Computed values

formula & symmetry & case & functional & result \\
\hline
gallium monoarsenide (GaAs) & F-43m, cubic & As knock-on, struck atom bonded to 4 Ga, 22.6 eV transferred, single event, 144 atoms per cell, 0 K, initial momentum along [-0.2 -1 -0.57], 29° off the direction to a bonded atom, Ga lying 2.1 Å downrange at a lateral offset of 1.2 Å & r2SCAN molecular dynamics & distance between the recoiling atom and its original site 59.73 fs into the recoil 2.85 Å; distance between the recoiling atom and its original site 89.58 fs into the recoil 3.08 Å; distance between the recoiling atom and its original site 133.91 fs into the recoil 3.08 Å; distance between the recoiling atom and its original site 201.41 fs into the recoil 3.23 Å; distance between the recoiling atom and its original site 306.41 fs into the recoil 3.38 Å; distance between the recoiling atom and its original site 454.83 fs into the recoil 2.60 Å \\
silicon(IV) oxide (SiO$_{2}$) & - & O knock-on, α-quartz type, 2-fold Si coordination, 180 atoms per supercell, 0 K, a single 18.8 eV knock-on event about 3° off the stretching direction of one of the atom's bonds, at 43° to the vector to a bonded atom and 109° to the c axis, aimed 1.1 Å wide of the Si atom 1.2 Å downrange & r2SCAN molecular dynamics & distance between the recoiling atom and its original site 2.99 fs into the recoil 0.43 Å; distance between the recoiling atom and its original site 3.74 fs into the recoil 0.53 Å; distance between the recoiling atom and its original site 6.16 fs into the recoil 0.80 Å; distance between the recoiling atom and its original site 9.03 fs into the recoil 1.07 Å; distance between the recoiling atom and its original site 12.18 fs into the recoil 1.34 Å; distance between the recoiling atom and its original site 19.38 fs into the recoil 1.84 Å \\